Simulation summary

Formula	System	Theory	Remark	C_Q(⁷¹Ga) [MHz]
amorphous InGaZnO4	Ga atom (bonded to 4 O; 3.37 Å from the defect) at an O vacancy holding one H (charge +1; as H on metal; the missing O was bonded to 1 In, 2 Ga and 1 Zn; nearest metals Zn at 2.0 Å, Ga at 2.2 Å, In at 2.3 Å, Zn at 3.3 Å and Ga at 3.4 Å)	LAK on r2SCAN geometries	such values missed their lab check; a learned potential made the glass; includes a lasting rearrangement of the glass	21.9